Computed values

When Ta<sub>3</sub>Co intermetallic (P4/mmm) is calculated with DFT (r2SCAN), the magnetization M is 0.29 μB per atom. We ran r2SCAN+rVV10 with HSE06 band edges on tetragonal SrCu<sub>2</sub>O<sub>2</sub>(100) with a rhombohedral Ga<sub>2</sub>O<sub>3</sub>(01-12) overlayer and found that its band offset VBM(Ga<sub>2</sub>O<sub>3</sub>) − VBM(SrCu<sub>2</sub>O<sub>2</sub>) is -2.01 eV and its band offset CBM(Ga<sub>2</sub>O<sub>3</sub>) − CBM(SrCu<sub>2</sub>O<sub>2</sub>) is -0.468 eV. When Ruddlesden-Popper SrLa<sub>2</sub>Al<sub>2</sub>O<sub>7</sub> is calculated with hybrid DFT (HSE06), the calculated bandgap energy is 4.38 eV. We ran a dielectric-dependent hybrid+SOC on the interface of AgNbO<sub>3</sub> with NaSbO<sub>3</sub> (substrate: NaSbO<sub>3</sub>(001)) (remark: this method failed a lab check: barrier for electrons) and found that its band offset CBM(NaSbO<sub>3</sub>) − CBM(AgNbO<sub>3</sub>) is -0.138 eV.